Crystal & Space group & Theory & Result \\
\hline
Rb$_4$As$_3$ & No. 63 & r2SCAN+rVV10 & effective hole mass along the crystallographic c axis 1.3 m_e; hole eff. mass (b direction) 5.3 m_e; effective mass of holes in the a direction 9.5 m_e \\
RbKFe$_2$Br$_8$ & No. 2 & r2SCAN+U+rVV10 & hole mass m$_h$ at 8 degrees from [110] 3.2 m_e; hole mass m$_h$ at 7 degrees from [1−10] 4.7 m_e; hole effective mass m$_h$* at 10° from [001] 7.9 m_e \\
SrTi(PO4)2 & C2/m & DFT (r2SCAN) & hole eff. mass (b direction) 1.6 m_e; hole mass m$_h$ at 18 degrees from [10−1] 2.1 m_e \\
RbCuFe$_2$Br$_8$ & No. 12 & r2SCAN+U+rVV10 & m$_h$* (4° from a*) 6.7 m_e; hole effective mass m$_h$* at 4° from [001] 18 m_e; hole eff. mass (b direction) 19 m_e \\
K$_3$PrTm$_2$Se$_6$ & No. 12 & r2SCAN+rVV10 & effective mass of holes in the a direction 0.51 m_e; hole eff. mass (b direction) 0.52 m_e; effective mass of holes along c* 3.0 m_e \\
TlSr$_2$FeO$_5$ & No. 36 & r2SCAN+U & effective hole mass along the crystallographic c axis 1.3 m_e; effective mass of holes in the a direction 3.2 m_e; hole eff. mass (b direction) 29 m_e \\
KFeNp2S4 & Cmcm & DFT (r2SCAN) & effective mass of holes in the a direction 2.3 m_e \\
Rb8Fe2O7 & P21/c & r2SCAN+U & effective mass of holes in the a direction 39 m_e \\